Calculated properties

GeTeSe [P-4, No. 81] was studied in r²SCAN+rVV10, where its ΔE_f equals -0.15 eV atom⁻¹.
LiSb2Te2 [Cm] was studied in r²SCAN+rVV10, where its ΔE_f equals -0.37 eV atom⁻¹.
BeAl2SnN4 [Pc] was studied in DFT (r2SCAN), where its ΔE_f equals -1.03 eV atom⁻¹.
Within r²SCAN+rVV10, Mg2RhAgSb2 [P-4m2] is found to have a ΔE_f of -0.42 eV atom⁻¹.
Ga5Al6SbAs10 [Imm2, No. 44] was studied in hybrid DFT (HSE06), where its ΔE_f equals -0.51 eV atom⁻¹.
Within DFT (r2SCAN), K9Hg5TlTe5 [I-4] is found to have a ΔE_f of -0.85 eV atom⁻¹.
AgNiF3 [Cmcm] was studied in DFT (r2SCAN), where its ΔE_f equals -1.84 eV atom⁻¹.
Within r²SCAN+rVV10, Ta37As5Se12 [P4mm, No. 99] is found to have a ΔE_f of -0.45 eV atom⁻¹.
ordered MgTe0.2Se0.8 [R3m, No. 160] was studied in HSE06+D3, where its ΔE_f equals -1.38 eV atom⁻¹.
Within DFT (r2SCAN), LaPd5In2 [I4/mmm, No. 139] is found to have a ΔE_f of -0.68 eV atom⁻¹.
Experimentally, SrCrO4 (monoclinic, P21/c) has a formation enthalpy of -1435 kJ/mol. scheelite-type strontium chromate was studied in DFT (r2SCAN), where its ΔE_f equals -2.55 eV atom⁻¹.
GdBiZr6O16 [I-4m2, No. 119] was studied in DFT (r2SCAN), where its ΔE_f equals -3.31 eV atom⁻¹.